{"formula": "CNNbTa", "sg": "P4/mmm, No. 123", "xc": "GGA-PBEsol", "volume per atom [Å³/atom]": 10.7}
{"formula": "Pb2SSe", "case": "sheet", "xc": "GGA-PBEsol", "computed lowest direct bandgap [eV]": 1.291}